DFT results

hexagonal MoTe$_2$, Li-on-Mo substitution
functional: DD-RSH-CAM
nearest-neighbour Li–Te distance, charge state -3: 2.74 Å
lithium displacement from the lattice site in the -3 charge state: 0.13 Å